## C26H18Br2N2Ni in P-1
r2SCAN+rVV10 results
nitrogen electric field gradient (Vzz): 1.49 ×10²¹ V/m²
N quadrupolar asymmetry parameter ηQ: 0.75
size of the N NMR quadrupolar coupling CQ: 0.736 MHz
highest-frequency N NQR line: 0.690 MHz
nickel electric field gradient (Vzz): -12.7 ×10²¹ V/m²
Ni quadrupolar asymmetry parameter ηQ: 0.63

## CrKCs2Cl6 in Fm-3m
r2SCAN+U+rVV10 shifted to the HSE06 gap results
n(0): 1.72
clamped-ion dielectric permittivity ε(∞): 2.95
index of refraction n for 589 nm light: 1.75
Abbe no.: 32
photon energy at which the direct absorption coefficient reaches 1 μm⁻¹: 4.42 eV
theoretical absorption edge offset above Eg: 0.13 eV